First-principles data

Formula; Symmetry; Case; Method; Result; experiment
Zr4BN3; Pm-3m; -; r2SCAN meta-GGA; "theoretical density 6.88 g/cm^3; decomposition energy (negative if stable) 21 meV/atom; cohesive energy 7.07 eV/atom; total density of states (TDOS) at E_F 0.30 per eV per atom"; -
RbCuSe4; P212121, No. 19; -; r2SCAN+rVV10; formation energy -0.49 eV/atom; -
zinc-blende BP; F-43m; -; r2SCAN+rVV10; "theoretical density 2.98 g/cm^3; decomposition energy (negative if stable) -305 meV/atom; cohesive energy 5.42 eV/atom"; density 2.9 g/cm³ (sphalerite, low-temperature form), cohesive energy 5.2 eV per atom (zincblende)
ZrTaN; P3m1, No. 156; -; r2SCAN meta-GGA; net magnetic moment μ 0.00 μB/atom; -
Ru2Ir; Cmcm; -; r2SCAN+rVV10; formation energy -0.06 eV/atom; -
MnAlSi; I4/mmm; -; r2SCAN meta-GGA; "theoretical density 4.55 g/cm^3; decomposition energy (negative if stable) 177 meV/atom; cohesive energy 3.97 eV/atom; total density of states (TDOS) at E_F 0.61 per eV per atom"; -
MgTi11B24; R-3m; -; r2SCAN meta-GGA; "shear modulus 262 GPa; elastic modulus (E) 583 GPa"; -
TaCoB2; Pnma, No. 62; -; r2SCAN meta-GGA; formation energy -0.61 eV/atom; -
Bi8CoSi7O28; P1; -; HSE06 hybrid DFT; theoretical band gap 1.70 eV; -
TiTaRe2; Fm-3m, No. 225; (110) face; r2SCAN+rVV10; E_vac − E_F 4.79 eV; -
Mg5Pd6Bi; Cmmm, No. 65; -; r2SCAN meta-GGA; volume per atom 16.6 Å³ per atom; -
TmAgTe2; P3m1; (11-20) surface; r2SCAN meta-GGA; non-dissociative H2 adsorption energy with the r2SCAN functional -0.21 eV; -
NaLuTe2; R-3m, No. 166; -; r2SCAN+rVV10; "theoretical density 6.25 g/cm^3; decomposition energy (negative if stable) -109 meV/atom; cohesive energy 4.16 eV/atom"; -
LuMgGaS4; Imma, No. 74; -; r2SCAN meta-GGA; "Wulff shape elongation 1.08; flatness of the Wulff construction 1.06; proportion of the equilibrium particle surface occupied by the dominant facet type 44 %; weighted surface energy of the Wulff shape 0.518 J m-2; 5 nm particle formation energy -1.407 eV/atom; degree of sphericity of the equilibrium crystal habit 0.91"; -
Y2Sc3Pd4Si6; Immm, No. 71; (015) face; r2SCAN meta-GGA; surface energy 1.63 J m-2; -
CaCeGe2; Cmcm, No. 63; -; r2SCAN+rVV10; "Wulff shape elongation 1.35; flatness of the Wulff construction 1.02; proportion of the equilibrium particle surface occupied by the dominant facet type 37 %; weighted surface energy of the Wulff shape 0.992 J m-2; 5 nm particle formation energy -0.602 eV/atom; degree of sphericity of the equilibrium crystal habit 0.93"; -
MgZn15Ge16As8P24; P1; (1-10) surface; r2SCAN meta-GGA; surface energy 0.87 J m-2; -
orthorhombic perovskite CaVO3; -; -; r2SCAN+U+rVV10; volume per atom 10.7 Å³ per atom; -
rhombohedral LaNiO3; -; -; DFT (PBEsol); "theoretical density 7.46 g/cm^3; decomposition energy (negative if stable) -58 meV/atom; total density of states (TDOS) at E_F 0.38 per eV per atom"; density 7.219 g/cm³ (rhombohedral)
Ca11Sn(O2)6F12; P1; -; r2SCAN meta-GGA; "theoretical density 3.39 g/cm^3; decomposition energy (negative if stable) 156 meV/atom; cohesive energy 5.01 eV/atom"; -
K2PbO2; P-1; -; r2SCAN+rVV10; net magnetic moment μ 0.00 μB/atom; -
NaLaPdO3; P-1, No. 2; -; G0W0@r2SCAN (with r2SCAN's spin-orbit coupling added); "theoretical lowest direct G₀W₀ quasiparticle gap including SOC 3.51 eV; theoretical G0W0+SOC direct–fundamental gap difference 0.12 eV"; -
FePtSb4; P2/m; (001) surface; r2SCAN meta-GGA; surface energy 0.96 J m-2; -
L12 ZrPt3; Pm-3m; (111) surface; r2SCAN meta-GGA; r2SCAN E_ad(CO) -1.784 eV; -